Calculated properties

| crystal | space group | system | method | result | measured |
|---|---|---|---|---|---|
| HfCu₂Se₃ | P2₁/m | - | DFT (r2SCAN) | lowest Γ-point phonon frequency excluding acoustic modes (imaginary reported as negative) 42.35 cm^-1; mean phonon thermal conductivity κph at a temperature of 300 K 0.948 W/mK; mean phonon thermal conductivity κph at room temperature, excluding phonon-isotope scattering 0.950 W/mK | - |
| ZrIrGe | P-62m | - | MACE-MPA-0 (machine-learned potential) | lowest Γ-point phonon frequency excluding acoustic modes (imaginary reported as negative) 42.88 cm^-1 | - |
| RuTi₂Mg₃ | P4/mmm | - | PET-OMat-S (machine-learned potential) | lowest Γ-point phonon frequency excluding acoustic modes (imaginary reported as negative) 79.14 cm^-1 | - |
| Ga₄NP₂Sb | P4̄m2 | - | DFT (LDA) | lowest Γ-point phonon frequency excluding acoustic modes (imaginary reported as negative) 47.38 cm^-1 | - |
| InCu₆Sb | P6̄m2 | - | DFT-PBEsol | lowest Γ-point phonon frequency excluding acoustic modes (imaginary reported as negative) 82.73 cm^-1; ρph(300 K) in the ab plane 10.58 micro-ohm cm; phonon resistivity ρph parallel to c at room temperature 8.657 micro-ohm cm; electron-phonon coupling parameter 0.330; mean free path le of conduction electrons at room temperature 11.39 nm | - |
| LaYGa2Si2 | P-3m1 | - | DFT-PBEsol | lowest Γ-point phonon frequency excluding acoustic modes (imaginary reported as negative) 63.23 cm^-1; ρph(300 K) in the ab plane 22.46 micro-ohm cm; phonon resistivity ρph parallel to c at room temperature 38.13 micro-ohm cm; electron-phonon coupling parameter 0.198; mean free path le of conduction electrons at room temperature 12.84 nm | - |
| TiS2 | P63mc | +0.8% biaxial strain in the (0001) plane | rVV10 | lowest Γ-point phonon frequency excluding acoustic modes (imaginary reported as negative) 24.51 cm^-1 | - |
| NiTiGe | Pnma | uniaxial strain ∥ [010]: -2% | DFT-PBEsol | lowest Γ-point phonon frequency excluding acoustic modes (imaginary reported as negative) 114.9 cm^-1 | - |
| NiPdCaP₂ | I4̄m2 | uniaxial strain ∥ [001]: +2.4% | hybrid DFT (HSE06) | lowest Γ-point phonon frequency excluding acoustic modes (imaginary reported as negative) 87.03 cm^-1 | - |
| SnPb₂STe₂ | P3m1 | pressure: 6 GPa | CHGNet 0.3.0 (machine-learned potential) | lowest Γ-point phonon frequency excluding acoustic modes (imaginary reported as negative) 31.02 cm^-1 | - |
| CdPSeS₂ | C2/m | - | rVV10 | lowest Γ-point phonon frequency excluding acoustic modes (imaginary reported as negative) 13.60 cm^-1 | - |
| magnesium aluminum oxide spinel | Fd3̄m | uniaxial strain ∥ [110]: +0.8% | DFT-PBEsol | lowest Γ-point phonon frequency excluding acoustic modes (imaginary reported as negative) 252.0 cm^-1; mean phonon thermal conductivity κph at a temperature of 300 K 33.29 W/mK; mean phonon thermal conductivity κph at room temperature, excluding phonon-isotope scattering 33.67 W/mK | unstrained MgAl2O4 (Fd-3m): thermal conductivity 15 W/(m K) (ceramic) |